Computed values

Q: What does GGA-PBEsol give for C3 Sc2 Zr4 (C2/m, No. 12)?
A: The density of states within about 0.4 eV of the Fermi level is 0.692 states/eV per atom, the shear modulus (Hill average) is 62.40 GPa, the Young's modulus (Hill average) is 158.1 GPa, the highest zone-centre vibration of the computed cell is 579.6 cm⁻¹, the energy of mixing from Sc2C and Zr2C in the R-3m structure is 0.080 meV/atom and the Poisson's ratio (Hill average) is 0.267.

Q: What does HISS give for MnFeInGa (Pmmm)?
A: The density of states within about 0.4 eV of the Fermi level is 0.260 states/eV per atom, the spin polarisation near the Fermi level is -0.39 % and the largest spin moment on one atom is 4.330 μB.

Q: What does BEEF-vdW give for Ba1 Mg1 Pd1 Zn1 (Cm, No. 8)?
A: The density of states within about 0.4 eV of the Fermi level is 0.560 states/eV per atom.

Task: estimate the LDA (VWN) result for ordered SnS<sub>0.5</sub>Se<sub>1.25</sub>Te<sub>0.25</sub> (P3m1, No. 156).
Answer: density of states within about 0.4 eV of the Fermi level 0.185 states/eV per atom

Q: What does HISS give for TiAuGa2 (P4/mmm)?
A: The density of states within about 0.4 eV of the Fermi level is 0.365 states/eV per atom and the highest zone-centre vibration of the computed cell is 266.4 cm⁻¹.

Q: What does r2SCAN+SOC give for Mg6NiPtPd4 (I4/mmm) (+1.6% uniaxial strain along [001])?
A: The density of states within about 0.4 eV of the Fermi level is 0.284 states/eV per atom.

Q: What does r²SCAN give for Ta4GeP3 (C2)?
A: The density of states within about 0.4 eV of the Fermi level is 0.438 states/eV per atom and the highest zone-centre vibration of the computed cell is 402.1 cm⁻¹.

Q: What does r2SCAN+SOC give for In3Ga3N2P2As2 (P1)?
A: The density of states within about 0.4 eV of the Fermi level is 0.053 states/eV per atom.

Q: What does r2SCAN+D3(BJ)-ATM give for Ti4S5Te3 (P3m1) (-1.2% uniaxial strain along [11-20])?
A: The density of states within about 0.4 eV of the Fermi level is 0.454 states/eV per atom, the energy relative to the unstrained cell is 0.941 meV/atom and the uniaxial stress, positive in tension is -1.111 GPa.

Task: estimate the GGA-PBEsol result for Ti2Ge2O7 (C2/m).
Answer: density of states within about 0.4 eV of the Fermi level 0.417 states/eV per atom, spin polarisation near the Fermi level 7.55 %, shear modulus (Hill average) 51.78 GPa, Young's modulus (Hill average) 139.3 GPa, largest spin moment on one atom 0.191 μB and Poisson's ratio (Hill average) 0.345

Task: estimate the LDA result for cobalt digermanide (Cmce, No. 64) (ε<sub>biax</sub> = +3% in the (100) plane, all other strains zero).
Answer: density of states within about 0.4 eV of the Fermi level 0.542 states/eV per atom, energy relative to the unstrained cell 25.12 meV/atom and mean in-plane stress, positive in tension 9.083 GPa

Q: What does BLYP give for Ga2 Y1 Zn2 (Fmmm, No. 69)?
A: The density of states within about 0.4 eV of the Fermi level is 0.320 states/eV per atom.

Task: estimate the PBEsol+SOC result for Sc1 Si1 V1 (P4/nmm, No. 129).
Answer: density of states within about 0.4 eV of the Fermi level 0.879 states/eV per atom

Q: What does optB88-vdW give for Hf8CoRhZn2 (I4/mmm)?
A: The density of states within about 0.4 eV of the Fermi level is 0.693 states/eV per atom, the spin polarisation near the Fermi level is -4.56 % and the largest spin moment on one atom is 0.596 μB.

Task: estimate the r2SCAN+SOC result for Co1 Ir1 Pt8 (P4/m, No. 83).
Answer: density of states within about 0.4 eV of the Fermi level 1.100 states/eV per atom, largest spin moment on one atom 2.276 μB, largest orbital moment on one atom, in size 0.046 μB and energy of mixing from CoPt4 and IrPt4 in the I4/m structure -13.75 meV/atom

Task: estimate the r²SCAN result for Ga2 In1 Te2 (Cm, No. 8).
Answer: density of states within about 0.4 eV of the Fermi level 0.304 states/eV per atom, highest zone-centre vibration of the computed cell 147.3 cm⁻¹ and energy of mixing from In3Te2 and Ga3Te2 in the R-3m structure 4.561 meV/atom